Calculated properties

a-InGaZnO (In:Ga:Zn = 2:1:2), O atom (bonded to 3 In and 1 Ga at 2.09 to 2.27 Å), pristine structure from quench run 1 by LAK on r²SCAN geometries (remark: such values missed their lab check; a learned potential made the glass) → ¹⁷O quadrupole coupling constant (C_Q) 3.64 MHz
a-InZnO (In:Zn = 1:5), O atom (bonded to 4 Zn; 2.82 Å from the defect) at interstitial H (charge -1; as a hydroxyl; nearest metals Zn at 2.4 Å, Zn at 2.5 Å, Zn at 2.5 Å, Zn at 2.5 Å and Zn at 2.6 Å) by HSE06 on r²SCAN geometries (remark: such values missed their lab check; a learned potential made the glass; it may ionize in a larger cell; metals trap two of the electrons, and in HSE06 such forms are almost never as stable as charge +1; the sign means little, as η is near 1) → ¹⁷O quadrupole coupling constant (C_Q) 2.44 MHz
a-InGaZnO (In:Ga:Zn = 1:3:6), O atom (bonded to 1 In and 3 Zn; 3.40 Å from the defect) at an O vacancy holding one H (charge +1; as H on metal; the missing O was bonded to 1 In, 1 Ga and 2 Zn; nearest metals Ga at 1.9 Å, Zn at 2.0 Å, Zn at 2.4 Å, In at 2.8 Å and Zn at 3.6 Å) by HSE06 on r²SCAN geometries (remark: such values missed their lab check; a learned potential made the glass) → ¹⁷O quadrupole coupling constant (C_Q) 3.88 MHz
a-InGaZnO4 (low density, 4.75 g/cc), O atom (bonded to 1 In and 3 Zn; 3.03 Å from the defect) at an O vacancy holding one H (charge -1; as H on metal; the missing O was bonded to 3 In; nearest metals In at 1.6 Å, In at 1.9 Å, In at 2.1 Å, Zn at 3.0 Å and Zn at 3.3 Å) by HSE06 on r²SCAN geometries (remark: such values missed their lab check; a learned potential made the glass; it may ionize in a larger cell; metals trap two of the electrons, and in HSE06 such forms are almost never as stable as charge +1; the sign means little, as η is near 1) → ¹⁷O quadrupole coupling constant (C_Q) -1.14 MHz
amorphous In-Ga-Zn oxide (In:Ga:Zn = 4:1:1), O atom (bonded to 2 In and 1 Ga; 3.75 Å from the defect) at interstitial H (charge -1; as a hydroxyl; nearest metals In at 2.4 Å, Zn at 2.5 Å, In at 2.5 Å, In at 2.8 Å and In at 2.9 Å) by r²SCAN (remark: such values missed their lab check; a learned potential made the glass; metals trap two of the electrons, and in HSE06 such forms are almost never as stable as charge +1; includes a lasting rearrangement of the glass) → ¹⁷O quadrupole coupling constant (C_Q) 5.31 MHz, EFG tensor asymmetry 0.21
amorphous In-Ga-Zn oxide (In:Ga:Zn = 2:3:1), O atom (bonded to 3 Ga; 3.64 Å from the defect) at an O vacancy holding one H (charge -1; as H on metal; the missing O was bonded to 1 In, 2 Ga and 1 Zn; nearest metals Zn at 1.5 Å, Ga at 1.8 Å, Ga at 2.1 Å, Zn at 2.6 Å and In at 3.6 Å) by LAK on r²SCAN geometries (remark: such values missed their lab check; a learned potential made the glass; metals trap two of the electrons, and in HSE06 such forms are almost never as stable as charge +1) → ¹⁷O quadrupole coupling constant (C_Q) 4.76 MHz
a-InGaZnO (In:Ga:Zn = 1:3:2), O atom (bonded to 2 In and 1 Ga at 1.82 to 2.10 Å), pristine structure from quench run 1 by LAK on r²SCAN geometries (remark: such values missed their lab check; a learned potential made the glass) → ¹⁷O quadrupole coupling constant (C_Q) 4.89 MHz
amorphous-phase In2O3, O atom (bonded to 4 In; 2.95 Å from the defect) (the lower in coupling of 2 such) at interstitial H (charge -1; as H on metal; nearest metals In at 1.8 Å, In at 1.9 Å, In at 2.8 Å, In at 2.9 Å and In at 3.5 Å) by r²SCAN (remark: such values missed their lab check; a learned potential made the glass; usually not the lowest form at this charge) → ¹⁷O quadrupole coupling constant (C_Q) -1.96 MHz, EFG tensor asymmetry 0.83
amorphous-phase Ga2O3, O atom (bonded to 3 Ga at 1.85 to 1.95 Å), pristine structure from quench run 4 by HSE06 on r²SCAN geometries (remark: such values missed their lab check; a learned potential made the glass) → ¹⁷O quadrupole coupling constant (C_Q) 4.88 MHz
amorphous In-Ga oxide (In:Ga = 1:1), O atom (neighbours Ga at 1.86 Å (which has 5 O), Ga at 1.88 Å (6 O), In at 2.07 Å (4 O); 3.52 Å from the defect) at an O vacancy (charge 0; the missing O was bonded to 1 In and 3 Ga; nearest metals In at 1.5 Å, Ga at 1.6 Å, Ga at 2.7 Å, Ga at 2.7 Å and Ga at 3.1 Å) by LAK on r²SCAN geometries (remark: such values missed their lab check; a learned potential made the glass; includes a lasting rearrangement of the glass) → ¹⁷O quadrupole coupling constant (C_Q) 3.94 MHz, EFG tensor asymmetry 0.38
a-InGaZnO (In:Ga:Zn = 5:1:3), O atom (bonded to 2 In and 2 Zn; 3.45 Å from the defect) at interstitial H (charge +1; as a hydroxyl; nearest metals In at 2.3 Å, In at 2.5 Å, In at 2.6 Å, Ga at 2.6 Å and In at 3.2 Å) by r²SCAN (remark: such values missed their lab check; a learned potential made the glass) → ¹⁷O quadrupole coupling constant (C_Q) -2.01 MHz, EFG tensor asymmetry 0.79
a-InZnO (In:Zn = 1:3), O atom (bonded to 4 Zn; 3.34 Å from the defect) (the higher in coupling of 2 such) at an O vacancy (charge 0; the missing O was bonded to 1 In and 3 Zn; nearest metals Zn at 1.7 Å, Zn at 1.8 Å, In at 2.0 Å, Zn at 2.4 Å and In at 3.3 Å) by HSE06 on r²SCAN geometries (remark: such values missed their lab check; a learned potential made the glass) → ¹⁷O quadrupole coupling constant (C_Q) 2.27 MHz